Task: estimate the rev-vdW-DF2 result for the dissociation of adsorbed SiH3CH2CHCH2 into adsorbed CH2CHCH2 and SiH3 on Ni/Si-terminated NiSi(010) (lattice parameters b < a < c) (remark: this method missed its lab check; a much lower path may exist).
Answer: transition-state energy relative to the adsorbed reactant 1.54 eV and saddle-point energy with respect to the gaseous reactant -1.14 eV

Task: estimate the r2SCAN+rVV10//rev-vdW-DF2 result for CH3Br/ScSi(010) (Sc/Si-terminated, axis convention c < a < b) (remark: the same calculation in rev-vdW-DF2 missed its lab check on binding energies).
Answer: harmonic-oscillator adsorption free energy at 10 Pa, 200 °C 0.36 eV, harmonic-oscillator adsorption free energy at 10 Pa, 300 °C 0.57 eV and harmonic-oscillator adsorption free energy at 10 Pa, 400 °C 0.78 eV

Q: What does DD-r2SCAN give for Na at the Ga position in monoclinic Ga2O3 (6-fold O-coordinated Ga site, mean distance 2.00 Å, total magnetic moment 1 μB for q = +1 and 0 μB for q = 0)?
A: The charge-state transition level (+/0) referenced to the VBM is 1.73 eV and the charge-state transition level (+/0) under the CBM is 3.81 eV.

Task: estimate the HSE06 on r2SCAN geometries result for an O atom (bonded to 3 Ga; 2.94 Å from the defect) at an O vacancy holding one H (charge +1; as H on metal; the missing O was bonded to 3 Ga; nearest metals Ga at 1.6 Å, Ga at 2.2 Å, Ga at 2.7 Å, Zn at 3.2 Å and Ga at 3.5 Å) in amorphous Ga-Zn oxide (Ga:Zn = 2:1) (remark: such values missed their lab check; a learned potential made the glass).
Answer: ¹⁷O C_Q 5.76 MHz